Calculated properties

Formula & System & Functional & Remark & Core-level C 1s binding-energy shift (relative to C bonded to 2 H, N and C in gaseous SiMe3(NC4H8)) [eV] \\
\hline
α-cristobalite SiO2(101) with 4.9 single silanols per nm² & C atom (in a molecule with no bond to the surface; bonded to 2 H, N and C; one of 2 alike) of intact adsorbed trimethyl(pyrrolidino)silane, coverage 0.61 per nm² & HSE06 ΔSCF on r2SCAN+rVV10 geometries & not checked against measurements & 0.21 \\